| Crystal | Space group | System | Functional | Remark | Result |
|---|---|---|---|---|---|
| cubic AlRhRuTi | #216 | - | HSE06 | doubtful: it includes the strain energy of another functional's geometry | formation energy -1.2 eV per atom |
| rhombohedral NiLaO3 | - | - | optB88-vdW | - | density of states within about 0.4 eV of the Fermi level 0.400 states/eV per atom |
| orthorhombic Pt5Rh6Ta | #65 | (010) surface, 11.6 Å slab | r2SCAN | - | mean distance to the nearest neighbour 2.668 Å; distance between the film's outermost nuclei 9.600 Å; shortest distance between two atoms 2.628 Å |
| D011 Al3Ni | - | Mn_Ni, 1/8 substitution | v2-sregTM | - | density of states within about 0.4 eV of the Fermi level 0.348 states/eV per atom |
| rhombohedral Zn2Au2Pd | #166 | V_Pd^×, periodic cell with 35 atoms | HSE06 | - | density of states within about 0.4 eV of the Fermi level 0.214 states/eV per atom |
| Sn3TeSe8 | - | I substituting for Se (next to 3 Sn) in a sheet, 1 in 24 | LDA | - | work function 5.2 eV |
| tetragonal Zr2Si | #140 | Al_Zr, 1/16 substitution | HSE06 | - | density of states within about 0.4 eV of the Fermi level 0.439 states/eV per atom |
| monoclinic Mo2V | #12 | (001) surface, 4.4 Å slab | PBEsol | - | work function 4.6 eV |
| Sn2PtS3Se3 | P3m1 | Sb substituting for Sn (site 2 of 2), 1 in 8 | LDA | doubtful: the moment doesn't fit the electron count, so bands are partly filled on this k-mesh | net spin moment of the cell 0.550 μB; largest spin moment on one atom 0.063 μB |
| MgCdTe2 | Cm | (010) surface, 11.4 Å film | BLYP | - | electron affinity 3.1 eV |
| TaNb2Ru5 | Pbam | Zr substituting for Ta, 1 in 4 | MACE-MPA-0 (machine-learned potential) | - | substitution energy 0.2 eV |
| hexagonal Al3In2RhY3 | #189 | (10-10) surface, 6.2 Å slab | optB88-vdW | doubtful: it includes the strain energy of another functional's geometry | surface energy 1.2 J/m² |
| Ga2PAs | - | slab cut parallel to the (010) plane, thickness ≈ 14 Å, indexed as {11-20} in the underlying hexagonal cell, Sb substituted for the outermost As | r2SCAN | - | ionization energy 5.0 eV |
| orthorhombic Cu4AgTi3 | #25 | - | HSE06 | - | density of states within about 0.4 eV of the Fermi level 0.543 states/eV per atom |
| Y4NbN5 | I4 | (110) surface, 15.8 Å film | HSE06 | - | density of states within about 0.2 eV of the Fermi level 0.278 states/eV per atom |
| tetragonal Al3AgBa | #107 | V_Al^× (4-fold site), 25-atom host supercell, chemical potentials taken from the elemental phases | r²SCAN+SOC | - | formation energy 0.9 eV |
| SnTiHfS6 | - | Ti_Hf^× in a sheet, periodic cell with 36 atoms | r2SCAN | doubtful | electron affinity 5.9 eV |
| Zr3Ti5N8 | F222 | B substituting for N (site 2 of 5), 1 in 16 | PBEsol | - | density of states within about 0.4 eV of the Fermi level 0.397 states/eV per atom |
| SrAg2Te2 | I4/mmm | - | HSE06 | - | volume 28 Å³ per atom |
| cubic IrFr3F6 | #225 | Ir_i^×, periodic cell with 30 atoms | r2SCAN | - | largest shift of a host atom 0.616 Å |
| tetragonal AgLaO | #129 | Pb_Ag, 1/8 substitution | r2SCAN | - | lattice constant a 4.054 Å; lattice constant c 7.988 Å; mean distance from the doped site to its 5 nearest neighbours 3.173 Å; change in volume per atom 2.365 % |
| Y4SiPTe2 | P2/m | As substituting for Si, 1 in 4 | r²SCAN+SOC | doubtful: it includes the strain energy of another functional's geometry | substitution energy -1.8 eV |
| CaCuW2O8 | P-1 | neutral H interstitial, 36-atom cell | HSE06 | - | computed gap between filled and empty levels 0.534 eV; net spin moment of the cell 2 μB; largest spin moment on one atom 0.752 μB |
| Bi2O2ClBr | - | sheet, under -2% of biaxial strain in its plane | PBEsol | doubtful | electron affinity 4.5 eV |
| monoclinic ZnCu2SiS2Te2 | #5 | Sb_Te, 1/8 substitution | PBEsol | - | substitution energy 0.9 eV |
| LaIr2GeP | P4/nmm | (100) surface, 6.2 Å film | HSE06 | - | density of states within about 0.2 eV of the Fermi level 0.488 states/eV per atom |
| monoclinic Cu3O2F2 | #14 | (010) surface, 12.0 Å slab | r²SCAN+D3(BJ)-ATM | - | computed band gap 0.7 eV |
| monoclinic Al2InP2As | #8 | (010) surface, 4.0 Å slab | PBEsol | - | computed band gap 2.0 eV |
| tetragonal Ga10PdSr2 | #139 | - | HSE12 | - | density of states within about 0.4 eV of the Fermi level 0.204 states/eV per atom |
| Cu8Pd | - | slab cut parallel to the (100) plane, ~12 Å slab cut parallel to {110} of the cubic parent structure, with Au occupying the outermost Cu sites | PBEsol | - | mean distance to the nearest neighbour 2.517 Å; height between the outermost atoms 10.77 Å; distance from a replaced site to the nearest atom of the rest of the film 2.615 Å |
| orthorhombic Bi2In2CuAg | #22 | - | PBEsol | - | bulk modulus 66 GPa |
| triclinic In7PAs4Sb2 | #1 | As_Sb^× (site 1 of 2), 28-atom host supercell, chemical potentials taken from the elemental phases | LDA | doubtful: it includes the strain energy of another functional's geometry | formation energy -0.1 eV |